Simulation summary

Q: What does HSE06 hybrid DFT give for H-adatom-decorated Ru_W in isolated 1L 2H-WS2 (remark: not checked against measurements)?
A: The binding energy (positive if they attract) (between neutral defects) is 1.73 eV.

Task: estimate the HSE06 hybrid DFT result for a pair of O-on-Te defects facing each other across a suspended 2H-MoTe2 monolayer (remark: not checked against measurements).
Answer: binding energy (positive if they attract) (between neutral defects) 0.44 eV

Q: What does HSE06 hybrid DFT give for vacancy–substitutional complex V_Se–Ni_W in a freestanding 2H-WSe2 sheet (remark: not checked against measurements)?
A: The binding energy (positive if they attract) (between neutral defects) is 1.65 eV.

Task: estimate the HSE06 hybrid DFT result for C_Se + V_Se (same atomic plane) in a free-standing 2H-MoSe2 ML (remark: not checked against measurements).
Answer: binding energy (positive if they attract) (between neutral defects) -0.03 eV